Calculated properties

Crystal & System & Method & Remark & Result \\
\hline
gas-phase dissociative electron attachment e⁻ + AsCl2(SMe) → AsCl(SMe) + Cl⁻ & - & CCSD(T)//ωB97X-D3(BJ) & not checked against measurements & thermodynamic threshold (T = 0 K) -0.36 eV \\
monoclinic ZrO2 & osmium at the zirconium position (Os_Zr), net magnetization 1 μB (q = -3), 0 μB (q = -4), metastable geometry for q = -4 & HISS & one charge is never the lowest (negative U); it has rearranged away from the named sites; such barriers missed their lab check, and real ones can be far lower & classical electron capture barrier at charge -3 from the configuration coordinate diagram 0.15 eV; Marcus barrier for electron capture in charge state -3 0.16 eV \\